Simulation summary

Compound & Space group & Theory & Remark & Result \\
\hline
Rh$_5$B$_4$ & P6$_3$/mmc & r²SCAN+rVV10//rev-vdW-DF2 & not checked against measurements; has imaginary modes & Gibbs energy of formation, harmonic approximation, 200 °C -0.441 eV per atom; Gibbs energy of formation, harmonic approximation, 300 °C -0.446 eV per atom; Gibbs energy of formation, harmonic approximation, 400 °C -0.451 eV per atom \\
Cr3Si-type trimolybdenum silicide & - & RPBE//rev-vdW-DF2 & not checked against measurements & Gibbs energy of formation, harmonic approximation, 200 °C -0.308 eV per atom; Gibbs energy of formation, harmonic approximation, 300 °C -0.307 eV per atom; Gibbs energy of formation, harmonic approximation, 400 °C -0.307 eV per atom \\
antifluorite diiridium phosphide & - & RPBE//rev-vdW-DF2 & not checked against measurements & formation free energy at 200 °C with harmonic phonons, referenced to solid Ir and black phosphorus -0.390 eV per atom; formation free energy at 300 °C with harmonic phonons, referenced to solid Ir and black phosphorus -0.389 eV per atom; formation free energy at 400 °C with harmonic phonons, referenced to solid Ir and black phosphorus -0.388 eV per atom \\
cubic hafnium(IV) nitride & I-43d & r²SCAN+rVV10//rev-vdW-DF2 & not checked against measurements & harmonic formation free energy at 200 °C relative to solid Hf and gaseous N$_2$ at 1 bar -1.620 eV per atom; harmonic formation free energy at 300 °C relative to solid Hf and gaseous N$_2$ at 1 bar -1.565 eV per atom; harmonic formation free energy at 400 °C relative to solid Hf and gaseous N$_2$ at 1 bar -1.512 eV per atom \\
D022 titanium trialuminide & - & r²SCAN+rVV10//rev-vdW-DF2 & not checked against measurements & Gibbs energy of formation, harmonic approximation, 200 °C -0.409 eV per atom; Gibbs energy of formation, harmonic approximation, 300 °C -0.403 eV per atom; Gibbs energy of formation, harmonic approximation, 400 °C -0.396 eV per atom \\
cobalt mononitride & F-43m & RPBE//rev-vdW-DF2 & not checked against measurements; has imaginary modes & harmonic formation free energy at 200 °C relative to solid Co and gaseous N$_2$ at 1 bar 0.467 eV per atom; harmonic formation free energy at 300 °C relative to solid Co and gaseous N$_2$ at 1 bar 0.508 eV per atom; harmonic formation free energy at 400 °C relative to solid Co and gaseous N$_2$ at 1 bar 0.547 eV per atom \\
alpha-tungsten hexachloride & - & optB88-vdW//rev-vdW-DF2 & not checked against measurements; has imaginary modes & harmonic formation free energy at 200 °C relative to solid W and gaseous Cl$_2$ at 1 bar -0.792 eV per atom; harmonic formation free energy at 300 °C relative to solid W and gaseous Cl$_2$ at 1 bar -0.729 eV per atom; harmonic formation free energy at 400 °C relative to solid W and gaseous Cl$_2$ at 1 bar -0.666 eV per atom \\
β1-NiZn & P4/mmm & RPBE//rev-vdW-DF2 & not checked against measurements & Gibbs energy of formation, harmonic approximation, 200 °C -0.216 eV per atom; Gibbs energy of formation, harmonic approximation, 300 °C -0.213 eV per atom; Gibbs energy of formation, harmonic approximation, 400 °C -0.209 eV per atom \\
marcasite-type ruthenium diphosphide & Pnnm & r²SCAN+rVV10//rev-vdW-DF2 & not checked against measurements & formation free energy at 200 °C with harmonic phonons, referenced to solid Ru and black phosphorus -0.673 eV per atom; formation free energy at 300 °C with harmonic phonons, referenced to solid Ru and black phosphorus -0.667 eV per atom; formation free energy at 400 °C with harmonic phonons, referenced to solid Ru and black phosphorus -0.661 eV per atom \\
NbO & Pm-3m & RPBE//rev-vdW-DF2 & not checked against measurements; has imaginary modes & harmonic formation free energy at 200 °C relative to solid Nb and gaseous O$_2$ at 1 bar -1.612 eV per atom; harmonic formation free energy at 300 °C relative to solid Nb and gaseous O$_2$ at 1 bar -1.564 eV per atom; harmonic formation free energy at 400 °C relative to solid Nb and gaseous O$_2$ at 1 bar -1.518 eV per atom \\
Ni2P & P-62m & rev-vdW-DF2 & not checked against measurements & formation free energy at 200 °C with harmonic phonons, referenced to solid Ni and black phosphorus -0.493 eV per atom; formation free energy at 300 °C with harmonic phonons, referenced to solid Ni and black phosphorus -0.496 eV per atom; formation free energy at 400 °C with harmonic phonons, referenced to solid Ni and black phosphorus -0.499 eV per atom \\
Pt$_5$Al$_3$ & Pbam & optB88-vdW//rev-vdW-DF2 & not checked against measurements & Gibbs energy of formation, harmonic approximation, 200 °C -0.910 eV per atom; Gibbs energy of formation, harmonic approximation, 300 °C -0.910 eV per atom; Gibbs energy of formation, harmonic approximation, 400 °C -0.909 eV per atom \\
NiH & Fm-3m & r²SCAN+rVV10//rev-vdW-DF2 & not checked against measurements & harmonic formation free energy at 200 °C relative to solid Ni and gaseous H$_2$ at 1 bar 0.091 eV per atom; harmonic formation free energy at 300 °C relative to solid Ni and gaseous H$_2$ at 1 bar 0.120 eV per atom; harmonic formation free energy at 400 °C relative to solid Ni and gaseous H$_2$ at 1 bar 0.148 eV per atom \\
boric oxide-I & - & rev-vdW-DF2 & not checked against measurements; has imaginary modes & harmonic Gibbs free energy of formation at 200 °C from α-boron and O$_2$ gas at 1 bar -2.188 eV per atom; harmonic Gibbs free energy of formation at 300 °C from α-boron and O$_2$ gas at 1 bar -2.134 eV per atom; harmonic Gibbs free energy of formation at 400 °C from α-boron and O$_2$ gas at 1 bar -2.080 eV per atom \\
AlB2-type ZrB2 & P6/mmm & rev-vdW-DF2 & not checked against measurements & Gibbs energy of formation, harmonic approximation, 200 °C -1.029 eV per atom; Gibbs energy of formation, harmonic approximation, 300 °C -1.024 eV per atom; Gibbs energy of formation, harmonic approximation, 400 °C -1.020 eV per atom \\
Hf$_5$Si$_4$ & P4$_1$2$_1$2 & r²SCAN+rVV10//rev-vdW-DF2 & not checked against measurements & Gibbs energy of formation, harmonic approximation, 200 °C -0.852 eV per atom; Gibbs energy of formation, harmonic approximation, 300 °C -0.849 eV per atom; Gibbs energy of formation, harmonic approximation, 400 °C -0.846 eV per atom \\
Zr5Al3 & I4/mcm & RPBE//rev-vdW-DF2 & not checked against measurements & Gibbs energy of formation, harmonic approximation, 200 °C -0.364 eV per atom; Gibbs energy of formation, harmonic approximation, 300 °C -0.361 eV per atom; Gibbs energy of formation, harmonic approximation, 400 °C -0.358 eV per atom \\
rhombohedral vanadium triiodide & - & RPBE//rev-vdW-DF2 & not checked against measurements; open d shells are described poorly without a U & harmonic formation free energy at 200 °C relative to solid V and gaseous I2 at 1 bar -0.195 eV per atom; harmonic formation free energy at 300 °C relative to solid V and gaseous I2 at 1 bar -0.137 eV per atom; harmonic formation free energy at 400 °C relative to solid V and gaseous I2 at 1 bar -0.079 eV per atom \\
Hf$_5$Al$_3$ & P6$_3$/mcm & RPBE//rev-vdW-DF2 & not checked against measurements; has imaginary modes & Gibbs energy of formation, harmonic approximation, 200 °C -0.294 eV per atom; Gibbs energy of formation, harmonic approximation, 300 °C -0.293 eV per atom; Gibbs energy of formation, harmonic approximation, 400 °C -0.292 eV per atom \\
dizirconium silicide & I4/mcm & rev-vdW-DF2 & not checked against measurements & Gibbs energy of formation, harmonic approximation, 200 °C -0.758 eV per atom; Gibbs energy of formation, harmonic approximation, 300 °C -0.753 eV per atom; Gibbs energy of formation, harmonic approximation, 400 °C -0.748 eV per atom \\
beta-palladium hydride & - & r²SCAN+rVV10//rev-vdW-DF2 & not checked against measurements; counts from a falsely ferromagnetic state of an element; has imaginary modes & harmonic formation free energy at 200 °C relative to solid Pd and gaseous H$_2$ at 1 bar -0.064 eV per atom; harmonic formation free energy at 300 °C relative to solid Pd and gaseous H$_2$ at 1 bar -0.054 eV per atom; harmonic formation free energy at 400 °C relative to solid Pd and gaseous H$_2$ at 1 bar -0.044 eV per atom \\
V$_4$Al$_{23}$ & P6$_3$/mmc & r²SCAN+rVV10//rev-vdW-DF2 & not checked against measurements & Gibbs energy of formation, harmonic approximation, 200 °C -0.158 eV per atom; Gibbs energy of formation, harmonic approximation, 300 °C -0.154 eV per atom; Gibbs energy of formation, harmonic approximation, 400 °C -0.150 eV per atom \\
B2 ZrZn & - & optB88-vdW//rev-vdW-DF2 & not checked against measurements & Gibbs energy of formation, harmonic approximation, 200 °C -0.274 eV per atom; Gibbs energy of formation, harmonic approximation, 300 °C -0.269 eV per atom; Gibbs energy of formation, harmonic approximation, 400 °C -0.264 eV per atom \\
TiSi2-type RuAl$_2$ & - & rev-vdW-DF2 & not checked against measurements & Gibbs energy of formation, harmonic approximation, 200 °C -0.654 eV per atom; Gibbs energy of formation, harmonic approximation, 300 °C -0.648 eV per atom; Gibbs energy of formation, harmonic approximation, 400 °C -0.642 eV per atom \\
molybdenum dibromide dioxide & Cc & r²SCAN+rVV10//rev-vdW-DF2 & not checked against measurements; has imaginary modes & harmonic free energy of formation at 200 °C from solid Mo and O$_2$ gas at 1 bar and Br$_2$ gas at 1 bar -1.211 eV per atom; harmonic free energy of formation at 300 °C from solid Mo and O$_2$ gas at 1 bar and Br$_2$ gas at 1 bar -1.145 eV per atom; harmonic free energy of formation at 400 °C from solid Mo and O$_2$ gas at 1 bar and Br$_2$ gas at 1 bar -1.081 eV per atom \\
PtI3 & C2/c & RPBE//rev-vdW-DF2 & not checked against measurements & harmonic formation free energy at 200 °C relative to solid Pt and gaseous I2 at 1 bar 0.188 eV per atom; harmonic formation free energy at 300 °C relative to solid Pt and gaseous I2 at 1 bar 0.247 eV per atom; harmonic formation free energy at 400 °C relative to solid Pt and gaseous I2 at 1 bar 0.306 eV per atom \\
Ti$_3$P & P4$_2$/n & optB88-vdW//rev-vdW-DF2 & not checked against measurements & formation free energy at 200 °C with harmonic phonons, referenced to solid Ti and black phosphorus -0.834 eV per atom; formation free energy at 300 °C with harmonic phonons, referenced to solid Ti and black phosphorus -0.828 eV per atom; formation free energy at 400 °C with harmonic phonons, referenced to solid Ti and black phosphorus -0.823 eV per atom \\
Th2S3-type titanium sesquioxide & - & r²SCAN+rVV10//rev-vdW-DF2 & not checked against measurements & harmonic formation free energy at 200 °C relative to solid Ti and gaseous O$_2$ at 1 bar -2.945 eV per atom; harmonic formation free energy at 300 °C relative to solid Ti and gaseous O$_2$ at 1 bar -2.884 eV per atom; harmonic formation free energy at 400 °C relative to solid Ti and gaseous O$_2$ at 1 bar -2.824 eV per atom \\
Pt2Al3 & P-3m1 & r²SCAN+rVV10//rev-vdW-DF2 & not checked against measurements & Gibbs energy of formation, harmonic approximation, 200 °C -1.037 eV per atom; Gibbs energy of formation, harmonic approximation, 300 °C -1.034 eV per atom; Gibbs energy of formation, harmonic approximation, 400 °C -1.030 eV per atom \\
zinc nitride & Ia-3 & RPBE//rev-vdW-DF2 & not checked against measurements & harmonic formation free energy at 200 °C relative to solid Zn and gaseous N$_2$ at 1 bar 0.419 eV per atom; harmonic formation free energy at 300 °C relative to solid Zn and gaseous N$_2$ at 1 bar 0.457 eV per atom; harmonic formation free energy at 400 °C relative to solid Zn and gaseous N$_2$ at 1 bar 0.494 eV per atom \\
β-nickel monoaluminide & - & RPBE//rev-vdW-DF2 & not checked against measurements & Gibbs energy of formation, harmonic approximation, 200 °C -0.629 eV per atom; Gibbs energy of formation, harmonic approximation, 300 °C -0.628 eV per atom; Gibbs energy of formation, harmonic approximation, 400 °C -0.627 eV per atom \\
B27 titanium monosilicide & - & r²SCAN+rVV10//rev-vdW-DF2 & not checked against measurements & Gibbs energy of formation, harmonic approximation, 200 °C -0.801 eV per atom; Gibbs energy of formation, harmonic approximation, 300 °C -0.796 eV per atom; Gibbs energy of formation, harmonic approximation, 400 °C -0.791 eV per atom \\